According to LAK ΔSCF on r2SCAN geometries, a Ga atom (with a share of the trapped electrons; neighbours O at 1.85, 1.90, 1.98 and 2.34 Å; nearest metal Ga at 2.39 Å; 4.15 Å from the defect) at interstitial H (charge -1; as a hydroxyl; nearest metals Ga at 2.4 Å, Zn at 2.5 Å, Zn at 2.5 Å, Ga at 2.6 Å and Ga at 2.7 Å) in amorphous Ga-Zn-O with Ga:Zn = 5:1 (remark: not checked against measurements; a learned potential made the glass; metals trap two of the electrons; includes a lasting rearrangement of the glass; without the cell's charged background, about 0.2 eV higher per unit of positive charge) has a core-level Ga 2p binding-energy shift (relative to its element's mean in the defect-free film) of -0.48 eV.

At the LAK on r2SCAN geometries level, an O atom (bonded to 2 In and 1 Ga; 3.25 Å from the defect) at an O vacancy (charge 0; the missing O was bonded to 1 In and 2 Ga; nearest metals In at 1.7 Å, Ga at 1.8 Å, Ga at 2.6 Å, Ga at 3.1 Å and In at 3.8 Å) in a-InGaZnO (In:Ga:Zn = 3:2:1) (remark: such values missed their lab check; a learned potential made the glass) shows a quadrupole coupling C_Q of ¹⁷O of 4.40 MHz.

At the PBEsol on HSE06 geometries level, substitutional Ta on the Zr site (Ta_Zr) in monoclinic zirconia (charge 0, spin 1/2, about C1 symmetry, nucleus: Zr with 7 O at 2.05 to 2.28 Å, 3.44 Å from the atom with the most spin) (remark: hardly checked against measurements for such a metal; the isotropic part lacks core polarization) shows an axial ⁹¹Zr hyperfine coupling b (A∥ = a + 2b) of 0.83 MHz.

At the harmonic transition-state theory on rev-vdW-DF2 level, the surface reaction CCHCHCC(a) → CHCHC(a) + C2(a) on (Sc,Si)-terminated ScSi(010) in the c < a < b axis convention (remark: this method missed its lab check on barriers) shows a log10 of the forward rate constant in s⁻¹ (200 °C) of 3.1, a log10 of the forward rate constant in s⁻¹ (300 °C) of 4.9, a log10 of the forward rate constant in s⁻¹ (400 °C) of 6.1 and a log10 of the backward rate constant in s⁻¹ (300 °C, per site at unit coverages) of 2.5.